Computed values

According to r²SCAN+U ΔSCF, scaled to measurement, Ba$_{2}$Sr(BO$_{3}$)$_{2}$ [C2/m, No. 12] (site: Ba) has an estimated E$_{abs}$ (Eu²⁺, lowest 4f→5d) of 2.68 eV. At the r²SCAN+U ΔSCF, scaled to measurement level, Ca2AlO3Cl [P4/nmm] shows an estimated E$_{abs}$ (Eu²⁺, lowest 4f→5d) of 2.55 eV.